First-principles data

Our DFT code (LDA) run on gallium in the (001) face of silicon at −1.5 percent strain with the arsenic chemical potential set to Δμ = −0.08 eV finished: surface free energy = 0.445 J/m², clearing chemical potential = -0.950 eV, mean surface stress τ = 1.88 N/m, distance in μ from phase coexistence = 0.87 eV, seg. energy = -0.239 eV
VASP (PBE) run on tin in the (001) face of germanium at −3 percent strain with the bismuth chemical potential set to Δμ = −0.25 eV finished: surface free energy = 0.561 J/m², mean surface stress τ = -0.410 N/m, distance in μ from phase coexistence = 0.25 eV, seg. energy = -0.172 eV
r2SCAN, for its lowest face run on sodium thorium arsenide Na2ThAs2 (P-3m1) finished: surface energy = 0.23 J/m², E_vac − E_VBM for this surface = 2.58 eV
VASP (PBE) run on silicon in the (001) face of germanium at −1.5 percent strain with the iodine chemical potential set to Δμ = −0.25 eV finished: surface free energy = 0.612 J/m², distance in μ from phase coexistence = 0.13 eV, seg. energy = -0.108 eV